DFT results

compound; case; functional; remark; ¹⁷O quadrupole coupling C_Q (eQV_zz/h) [MHz]; electric field gradient asymmetry parameter
amorphous InGaZnO4 quenched at 270 K/ps; "O atom (neighbours Ga at 1.87 Å (which has 5 O), In at 2.05 Å (5 O), In at 2.14 Å (6 O); 1.94 Å from the defect) at an O vacancy (charge +2; the missing O was bonded to 3 In; nearest metals In at 2.3 Å, In at 2.5 Å, In at 2.7 Å, In at 3.2 Å and Ga at 3.5 Å)"; HSE06 on r²SCAN geometries; "such values missed their lab check; a learned potential made the glass"; -4.92; 0.76